Within rev-vdW-DF2, substitutional In on one Sc site 4.8 Å below the Sc-terminated ScSi(010) surface (axis convention c < a < b) is found to have an In height above the topmost atoms of the clean surface of -4.60 Å, an off-center displacement of In of 0.22 Å, a shortest In–Si distance of 2.72 Å, a Bader charge of the indium atom of 0.20 e and a Δr$_{max}$ (host atoms) of 0.20 Å.